Simulation summary

compound & symmetry & case & theory & remark & result & lab value \\
\hline
In5BN6 & R3 & - & MACE-MPA-0 (machine-learned potential) & - & lowest optical phonon at the zone centre (negative if imaginary) 83.52 cm⁻¹ & - \\
MgI$_{2}$ & R-3m & -1.6% biaxial strain in the (0001) plane & HSE06@PBE & - & calculated band gap 4.09 eV & - \\
MoAl3 & I4/mmm & - & SevenNet-l3i5 (machine-learned potential) & - & lowest optical phonon at the zone centre (negative if imaginary) 169.2 cm⁻¹ & - \\
Ca6P3Br2Cl & P31m & - & PET-OMAD-S (machine-learned potential) & - & formation energy -1.62 eV per atom & - \\
SrNa$_{2}$GeS$_{4}$ & I-42m & -3% uniaxial strain along [001] & r2SCAN & - & energy relative to the unstrained cell 3.887 meV/atom; uniaxial stress, positive in tension -1.713 GPa & - \\
Mo4SSe7 & Pm & +1.5% biaxial strain in the (001) plane & r²SCAN+D3(BJ) & - & mean electron effective mass 0.67 electron masses & - \\
ordered WSe$_{0.25}$S$_{1.75}$ & R3m & +0.5% biaxial strain in the (0001) plane & PBE+D3(BJ) & - & calculated band gap 0.89 eV & - \\
Tl2Te5 & I4/m & - & LAK & - & volume 40.2 Å³ per atom & - \\
TlEr$_{3}$C & Pm-3m & on the lattice of Sc3TlC & PBEsol & - & net magnetic moment 1.70 μB per atom & - \\
FeAgLiTe$_{2}$ & C2/m & at 6 GPa & RPBE & not the ground state & calculated band gap 0.00 eV & - \\
FeMnSb & P4/nmm & on the lattice of MnFeAs & PBEsol & - & mean distance to the nearest neighbour 2.391 Å; mean distance from the Sb site to its 9 nearest neighbours 2.584 Å & - \\
BiTi$_{2}$LaO$_{6}$ & R32 & - & PBEsol & - & density of states within about 0.2 eV of the Fermi level 0.406 states/eV per atom & - \\
ordered Hf$_{0.5}$Ti$_{0.5}$N & P-6m2 & - & SevenNet-l3i5 (machine-learned potential) & - & lowest optical phonon at the zone centre (negative if imaginary) 163.7 cm⁻¹ & - \\
wurtzite AlP & P63mc & - & PET-MAD-S 1.6 (machine-learned potential) & - & shear modulus (Hill average) 48.26 GPa; Young's modulus (Hill average) 121.0 GPa; elastic constant C11 152.3 GPa; elastic constant C12 54.38 GPa; elastic constant C13 36.69 GPa; elastic constant C33 175.6 GPa & - \\
θ-Ni2Si & P63/mmc & - & PBEsol & - & formation energy -0.58 eV per atom & Ni2Si (Pnma): formation enthalpy -33.6 kcal/mol (298 K) \\
InAlSe3 & C2/m & - & PBEsol & - & shortest distance from In to its first shell of neighbours 2.550 Å; longest distance from In to its first shell of neighbours 2.695 Å & - \\
MgCa$_{3}$O$_{4}$ & P4/mmm & - & rigid-ion Morse (force field) & - & bulk modulus 126 GPa & - \\
Ag$_{2}$CaGeO$_{4}$ & I-42m & +0.8% uniaxial strain along [100] & LDA & - & energy relative to the unstrained cell 0.096 meV/atom; uniaxial stress, positive in tension 0.280 GPa & - \\
ordered Sn$_{0.25}$Si$_{1.25}$Ge$_{0.5}$C & P3m1 & +0.5% biaxial strain in the (10-10) plane & GFN1-xTB (tight binding) & - & density of states within about 0.4 eV of the Fermi level 0.096 states/eV per atom; energy relative to the unstrained cell 0.692 meV/atom; mean in-plane stress, positive in tension 1.294 GPa & - \\
NiCo$_{5}$Ru$_{2}$ & P4/mmm & - & PET-OMat-S (machine-learned potential) & - & shear modulus (Hill average) 108.3 GPa; Young's modulus (Hill average) 269.8 GPa; elastic constant C11 343.4 GPa; elastic constant C12 65.18 GPa; elastic constant C13 136.7 GPa; elastic constant C33 230.3 GPa & - \\
WO$_{2}$ & P2$_{1}$/c & - & r2SCAN & doubtful: it includes the strain energy of another functional's geometry & formation energy -1.79 eV per atom & formation enthalpy -137 kcal/mol, or -1.98 eV/atom \\
In$_{2}$Si$_{2}$O$_{7}$ & C2/m & +2% biaxial strain in the (001) plane, other dimensions held & PBEsol & - & energy relative to the unstrained cell 9.630 meV/atom; mean in-plane stress, positive in tension 6.541 GPa & - \\
In$_{6}$Se$_{5}$S & Cm & - & HSE06@PBE & - & calculated smallest direct gap 1.091 eV & - \\
YSi$_{2}$TaO$_{8}$ & I-4m2 & +2% uniaxial strain along [100] & PBE & - & volume 11.4 Å³ per atom & - \\